{"formula": "TlPtPO6", "sg": "P312", "xc": "r2SCAN", "formation energy [eV per atom]": -1.26}
{"formula": "C18H4Cl4As4S4", "sg": "P-1, triclinic", "case": "ε_[001] = +3%, uniaxial", "xc": "PET-OMat-S+D3(BJ) (machine-learned potential)", "energy relative to the unstrained cell [meV/atom]": 1.495, "uniaxial stress, positive in tension [GPa]": 1.105}
{"formula": "MoTaS4", "sg": "P-6m2, hexagonal", "xc": "r²SCAN+rVV10", "lattice constant a [Å]": 3.254, "lattice constant c [Å]": 12.33, "density [g/cm³]": 5.950, "mean distance to the nearest neighbour [Å]": 2.437, "shortest distance from Mo to its first shell of neighbours [Å]": 2.422, "longest distance from Mo to its first shell of neighbours [Å]": 2.422}
{"formula": "HfCr4In3", "sg": "P4/mmm", "xc": "PBEsol+SOC", "density of states within about 0.2 eV of the Fermi level [states/eV per atom]": 0.697, "largest spin moment on one atom [μB]": 2.879, "largest orbital moment on one atom, in size [μB]": 0.066}
{"formula": "MoPd7Pt", "sg": "Imm2, orthorhombic", "xc": "r2SCAN", "volume [Å³ per atom]": 15.0}
{"formula": "Rb2InH5", "sg": "P4/mmm", "case": "on the lattice of K2InH5", "xc": "LDA", "calculated band gap [eV]": 0.89}
{"formula": "ordered Sr0.5Ca0.5O", "sg": "R-3m, rhombohedral", "case": "(0001) biaxial strain, ε∥ = +2%, ε⊥ = 0", "xc": "TASK", "hole mass (harmonic mean over directions) [m_e]": 1.102}
{"formula": "MgGeZn4O6", "sg": "P3", "xc": "PBEsol", "formation energy [eV per atom]": -1.59}
{"formula": "Zr4IrPdP2", "sg": "Pm, monoclinic", "xc": "r2SCAN", "formation energy [eV per atom]": -1.15}
{"formula": "Sc3Ta2N5O2", "sg": "I4/mmm, tetragonal", "xc": "HSE06", "calculated band gap [eV]": 0.74}
{"formula": "SnGeTe3", "sg": "P-31m, trigonal", "case": "(0001)-plane biaxial strain: -1%", "xc": "r²SCAN+rVV10", "lattice constant a [Å]": 7.093, "lattice constant c [Å]": 7.231, "density [g/cm³]": 6.052, "mean distance to the nearest neighbour [Å]": 2.649, "shortest distance from Sn to its first shell of neighbours [Å]": 3.076, "longest distance from Sn to its first shell of neighbours [Å]": 3.076}
{"formula": "SrMg2PbTe4", "sg": "P2/m", "xc": "TASK", "hole mass (harmonic mean over directions) [m_e]": 0.478}